DFT results

When the band of the antisymmetric deformation of CH3 bonded to Si (4 modes per cell) at the reacting site after the step O-H* + SiMe3(NEt2) → O-SiMe2(NEt2)* + CH4 on OH-terminated α-cristobalite SiO<sub>2</sub>(101) with 4.9 single Si-OH groups per nm² (1.6 nm² supercell) is calculated with DFT-PBEsol (remark: such values missed their lab check in r2SCAN+rVV10; the product may have lower forms), the intensity-weighted mean harmonic frequency is 1384 cm-1.